{"compound": "cubic Sc3PbC", "space_group": "Pm-3m", "method": "GGA-PBEsol", "density of states within about 0.2 eV of the Fermi level [states/eV per atom]": 0.500, "shear modulus (Hill average) [GPa]": 83.88, "Young's modulus (Hill average) [GPa]": 199.0, "elastic constant C11 [GPa]": 232.4, "elastic constant C12 [GPa]": 42.36, "elastic constant C44 [GPa]": 77.17}